Computed values

## cobalt monosilicide (CoSi) [P213], F_{i}, in 1 bar HF + 1 bar H2, provided no compound precipitates
RPBE on rescaled r²SCAN geometries results
remark: not checked against measurements
base-10 logarithm of the solid solubility of fluorine at 100 °C in atoms per matrix atom: -80.3
base-10 logarithm of the solid solubility of fluorine at 400 °C in atoms per matrix atom: -46.6
base-10 logarithm of the solid solubility of fluorine at 800 °C in atoms per matrix atom: -30.9

## bare CoSi2(111), ending in a Si-Co-Si trilayer, I atom (bonded to Co and Si of the surface; one of 2 alike) of reacted SiH2I2 (split into SiH2 (on Co and Si) and 2 × I (on Co and Si)), coverage 0.91 per nm²
RPBE ΔSCF on r²SCAN+rVV10 geometries results
remark: not checked against measurements; other products may be lower
I 3d5/2 core-level shift (CLS) from I bound to Si in gas-phase SiH2I2 after conversion to the vacuum scale by adding the adsorbate-free surface's work function: -2.07 eV

## gas-phase oxidative addition RhCp(CO) + SiH2Cl2 → Rh(SiH2Cl)CpCl(CO)
ωB97X-D3(BJ) results
Hirshfeld charge at the Rh center of the product: 0.29 e

## nickel monoaluminide (NiAl) [Pm-3m], under (123)[-1-11] shear, all other stress components relaxed
DFT (r2SCAN) results
small-strain shear modulus: 55 GPa

## amorphous oxide with a metal composition of In:Ga:Zn = 5:1:6, O atom (neighbours Zn at 2.01 Å (which has 5 O), In at 2.12 Å (6 O), In at 2.17 Å (6 O), In at 2.23 Å (5 O); 2.52 Å from the defect) at an O vacancy holding two H (charge 0; as two H on metals; the missing O was bonded to 1 In, 1 Ga and 1 Zn; nearest metals Zn at 1.9 Å, Ga at 1.9 Å, In at 2.3 Å, Zn at 3.4 Å and Zn at 3.5 Å)
DFT (r2SCAN) results
remark: such values missed their lab check; a learned potential made the glass
C_Q(¹⁷O): -1.51 MHz
asymmetry parameter η of the electric field gradient tensor: 0.26

## a free-standing (111) film of 2 cation layers cut from polar orthorhombic (Pca21) ZrO2, polar axis c, with 1 × (F⁻ added on the positive face and O replaced by F on the negative face) per 46 Å² cell
r²SCAN+rVV10 results
remark: not checked against measurements
E_surf (mean of both faces, relative to the crystal and free HF and H2O at 0 K): 0.96 J/m²
ΔE vs. bulk m-phase (P21/c) and free HF and H2O at 0 K: 724.0 meV per cation
parent bulk phase energy with the monoclinic (P21/c) bulk set to zero: 34.8 meV per cation
ΔE_rxn per surface charge pair for bare slab + HF → modified slab + H2O: -2.782 eV
vacuum level on the side the polarization points toward minus that on the opposite side: 0.57 eV
change in ionization potential relative to the bare film (from the bulk VBM, averaged over both surfaces): 0.24 eV

## fluorinated wurtzite ZnO(10-10), with 11.9 F per nm², ligand transfer F* + SOCl2 → Cl* + SOFCl, which hands Cl to a top Zn atom (originally bonded to 4 F and 1 O), 1.34 nm² cell
ωB97M-V//r²SCAN+rVV10 results
remark: not checked against measurements; the product has a lower form; the surface is metastable, as it has a lower form
net reaction energy including product desorption, relative to the separated reactants: 0.17 eV
desorption energy of the product molecule: 0.63 eV

## O vacancy near the interface of orthorhombic Hf0.5Zr0.5O2(100) on amorphous SiO2, z = 3.0 Å into a-SiO2 (z = 0 at interface 1), bonding neighbors: 2 Si
DFT (r2SCAN) results
remark: one site in one model; the same calculation in HSE06 missed its lab check
U_eff (q = +1): -0.67 eV

## non-crystalline InGaZnO4 formed by cooling at 270 kelvin per picosecond, O atom (bonded to 1 In and 3 Zn; 2.85 Å from the defect) at interstitial H (charge -1; as a hydroxyl; nearest metals Zn at 2.4 Å, Zn at 2.5 Å, Ga at 2.5 Å, Zn at 2.9 Å and Zn at 3.1 Å)
LAK on r²SCAN geometries results
remark: such values missed their lab check; a learned potential made the glass; metals trap two of the electrons, and in HSE06 such forms are almost never as stable as charge +1
C_Q(¹⁷O): 0.92 MHz

## Br⁺ elimination from MoBr2⁺ in vacuum to yield MoBr
ωB97M-V//ωB97X-D3(BJ) results
remark: not checked against measurements
energy change on dissociation at 0 K: 6.39 eV

## adatom of O on free-standing monolayer ZrNCl (β)
rev-vdW-DF2 results
remark: the same atoms are lower as another defect; such values missed their lab check
E(0/2-) - E_VBM: 2.04 eV
E_CBM - E(0/2-): -0.12 eV
(0/-2) charge transition level relative to the vacuum level: -4.84 eV

## wurtzite gallium nitride [P63mc], Ti_{i}, charge +3, spin 1/2, about Cs symmetry, nucleus: Ga with 4 N at 1.94 to 2.00 Å, 3.64 Å from the atom with the most spin, mean of 2 alike
r²SCAN on HSE06 geometries results
⁶⁹Ga nuclear quadrupole coupling eQV_zz/h: 14.3 MHz
net unpaired spin inside the atomic Voronoi polyhedron: 0.003 electrons

## in-layer W interstitial defect in free-standing ML 2H-WTe2
r²SCAN+rVV10 results
remark: not checked against measurements
binding energy of the free neutral atom to the sheet (positive if bound): 5.93 eV

## Mo(110) surface reaction step Al(CH3)3(s) + MoF6(s) → Al(CH3)3F(s) + MoF5(s), with (s) denoting an adsorbed surface species
optB88-vdW//rev-vdW-DF2 results
remark: the same calculation in rev-vdW-DF2 missed its lab check; an adsorbed state has a lower form, perhaps behind a barrier; only an estimate, as no saddle converged; the top lies below the separated reactants or products
activation energy E_a (reference: reactants adsorbed separately): -0.58 eV

## Ca2MgPd2 [Immm], r²SCAN geometry, a < b < c setting
r²SCAN + spin-orbit coupling results
⟨v_F⟩: 7.61 ×10⁵ m/s

## Mo(NH)F3* rearrangement to Mo(HF)NF2* over Mo/N-terminated β-Mo2N(001)
RPBE//rev-vdW-DF2 results
transition-state energy relative to the adsorbed reactant: 1.87 eV

## zinc blende AlN with Mg on 4.17% of the cation sites and Si on 4.17% of the cation sites, stress-free, one quasi-random Al44Mg2Si2N48 cell
DFT (r2SCAN) results
remark: not checked against measurements
E − E_wz: 56.5 meV per formula unit

## a-Si3N4, one Ne atom, transition-state structure in the ring of 5 Si and 5 N forming one cell's limiting constriction, whose centre lies 1.69 Å from the nearest atom of the undistorted network, shortest contact 2.07 Å from guest Ne to host N
r²SCAN+rVV10 results
remark: a learned potential made the glass
Bader atomic charge Q(Ne): -0.09 e
greatest distance moved by any atom of the glass: 0.39 Å
distortion energy of the glass matrix: 1.20 eV

## clean Ir(111), C atom (bonded to 3 H, and to Ir of the surface) of intact adsorbed CH3, at a coverage of 0.98/nm²
RPBE ΔSCF on r²SCAN+rVV10 geometries results
remark: not checked against measurements
shift in C 1s core ionisation energy (binding energy plus adsorbate-free surface work function) relative to carbon attached to 4 H in CH4 gas: -2.83 eV

## gaseous NbH2⁻, quintet, anion of: niobium dihydride
ωB97X-D3(BJ) results
ZPE: 0.203 eV

## W3NiB3 [Cmcm], r²SCAN geometry, a < b < c setting
LAK results
areal ballistic conductance for transport normal to the (111) plane: 0.488 ×10¹⁵ S/m²

## AlMe3 adsorbed on Si0.5Ge0.5(100)-(2×1), with one H on each dimer atom, intact molecule, surface coverage 0.82 nm^-2
HSE06-D3//r²SCAN+rVV10 results
remark: not checked against measurements; one random arrangement of the alloy; counts from the monomer, though the vapour can be largely dimers; at best metastable, as a reacted form is lower in r2SCAN+rVV10
adsorption energy, negative when adsorption is favourable: -0.68 eV

## hafnium (Hf) [P63/mmc], N_{i}, lowest-energy site, N coordinated by 6 Hf, relative to gas-phase N2
RPBE on rescaled r²SCAN geometries results
remark: the same calculation in r2SCAN missed its lab check on heats of solution
solution energy without ZPE correction: -3.42 eV
energy of dissolution (r2SCAN ZPVE included): -3.40 eV

## P42/nmc tetragonal Hf0.5Zr0.5O2, Gd on 12.5% of cation sites, compensating O vacancies on 3.12% of O sites, film constrained in plane to the (111) net of the polar phase, biaxially strained by 0%, own lowest-energy orientation, alloy modeled by one Hf14Zr14Gd4O62 SQS
DFT (LDA) results
remark: not checked against measurements; the tetragonal cell is distorted, and is tetragonal only on average; nearer to cubic than to tetragonal
average high-frequency dielectric constant ε_∞: 5.25